Simulation summary

MnAgZn (P4/nmm, tetragonal)
functional: r²SCAN
calculated bandgap energy: 0.00 eV

dicobalt triselenide (0001) surface (R-3c, rhombohedral), 5.2 Å film
functional: LDA
calculated bandgap energy: 0.00 eV

HfZr5N5 (100) surface (C2/m, monoclinic), 14.5 Å film
functional: HSE
calculated bandgap energy: 0.00 eV

Pt2Au2Cu3 (P-1, triclinic)
functional: r2SCAN+SOC
calculated bandgap energy: 0.00 eV

InGa3PSb3 (P1, triclinic)
functional: HSE
calculated bandgap energy: 0.00 eV

AuAg4, thin (110)-oriented layer, about 9 Å thick ({210} on the underlying cubic axes), with In for the outermost Ag
functional: HSE
calculated bandgap energy: 0.00 eV

Cs3KNa2As2 (C2/m, monoclinic)
functional: SCAN
calculated bandgap energy: 0.35 eV

Zr4TiIn3 (100) surface (I4/mmm, tetragonal), 10.8 Å film
functional: vdW-DF3-opt2
calculated bandgap energy: 0.00 eV

Pt2Au (P-3m1)
functional: HSE
calculated bandgap energy: 0.00 eV

Mg3S2Se (100) surface (Immm, orthorhombic), 3.7 Å film
functional: GGA-PBEsol
calculated bandgap energy: 2.02 eV

ruthenium monoboride, thin (10-10)-oriented layer, about 12 Å thick
functional: MS0
calculated bandgap energy: 0.00 eV

Au3Cu, (0001) film, about 12 Å thick ({0001} on the underlying hexagonal axes), with Pd for the outermost Au
functional: vdW-DF3-opt2
calculated bandgap energy: 0.00 eV

Fe2CoNi2 (10-11) surface (R-3m, rhombohedral), 8.6 Å film
functional: GGA-PBEsol
calculated bandgap energy: 0.00 eV

Zr2GaN (11-20) surface (R3m, rhombohedral), 4.8 Å film
functional: HSE
calculated bandgap energy: 0.00 eV

Li2TlAsS4 (100) surface (I-42m, tetragonal), 13.2 Å film
functional: HSE12+SOC
calculated bandgap energy: 2.83 eV

Ni2SnSb (11-20) surface (P-6m2, hexagonal), 3.9 Å film
functional: HSE
calculated bandgap energy: 0.00 eV